Computed values

Al4W (space group Cm) was studied in RPBE//rev-vdW-DF2 (remark: not checked against measurements), where its harmonic formation free energy at 200 °C equals -0.122 eV/atom, its harmonic formation free energy at 300 °C equals -0.119 eV/atom and its harmonic formation free energy at 400 °C equals -0.115 eV/atom. Within optB88-vdW//rev-vdW-DF2, IrI3 (iridium triiodide) (space group Fddd) (remark: not checked against measurements) is found to have a Gibbs free energy of formation at 200 °C from solid Ir and I2 gas at 1 bar (harmonic approximation) of -0.163 eV/atom, a Gibbs free energy of formation at 300 °C from solid Ir and I2 gas at 1 bar (harmonic approximation) of -0.101 eV/atom and a Gibbs free energy of formation at 400 °C from solid Ir and I2 gas at 1 bar (harmonic approximation) of -0.040 eV/atom. PdP3 (space group Im-3) was studied in rev-vdW-DF2 (remark: not checked against measurements; counts from a falsely ferromagnetic state of an element), where its formation free energy at 200 °C with harmonic phonons, referenced to solid Pd and black phosphorus equals -0.266 eV/atom, its formation free energy at 300 °C with harmonic phonons, referenced to solid Pd and black phosphorus equals -0.264 eV/atom and its formation free energy at 400 °C with harmonic phonons, referenced to solid Pd and black phosphorus equals -0.261 eV/atom. β1-divanadium hydride was studied in rev-vdW-DF2 (remark: not checked against measurements), where its Gibbs free energy of formation at 200 °C from solid V and H2 gas at 1 bar (harmonic approximation) equals -0.036 eV/atom, its Gibbs free energy of formation at 300 °C from solid V and H2 gas at 1 bar (harmonic approximation) equals -0.013 eV/atom and its Gibbs free energy of formation at 400 °C from solid V and H2 gas at 1 bar (harmonic approximation) equals 0.010 eV/atom.